We ran r²SCAN on a (101)-oriented Ta<sub>3</sub>Mo<sub>2</sub>Fe surface (space group P4/mmm, No. 123) (9.0 Å thick film) and found that its net moment is 0.27 μB per atom.

When the (110) surface of TiNbMnRu (space group P4mm) (6.4 Å film) is calculated with PBEsol+SOC, the net moment is 0.33 μB per atom.

When a sheet of Cr2Te2BrI (space group Pmm2) (1 layer) is calculated with r2SCAN+rVV10, the net moment is 1.02 μB per atom.

When a (100)-oriented ScFeC<sub>2</sub> surface (space group P4/nmm, No. 129) (9.9 Å thick film) is calculated with r2SCAN+rVV10, the net moment is 0.49 μB per atom.

We ran HISS on Co<sub>2</sub>Cu<sub>5</sub> (space group Immm, No. 71) and found that its net moment is 0.55 μB per atom.

When NaCrF<sub>6</sub> (space group Fm-3m, No. 225) is calculated with LDA, the net moment is 0.12 μB per atom.

When a (11-20)-oriented Ni<sub>3</sub>Cu surface (space group R-3m, No. 166) (3.7 Å thick film) is calculated with BEEF-vdW, the net moment is 0.51 μB per atom.

We ran r2SCAN+rVV10 on ZrNbMn<sub>4</sub> (space group P-3m1, No. 164) and found that its net moment is 1.66 μB per atom.